Calculated properties

P substituting for Si at the Σ9 (221)[1-10] symmetric tilt grain boundary in fluorite CoSi2 (one solute per 1.27 nm² of GB, occupying the Si site that is most compressed) was studied in r2SCAN (remark: not checked against measurements), where its solute segregation energy, referenced to a substitutional site in bulk CoSi2 (negative values favour segregation) equals -0.28 eV.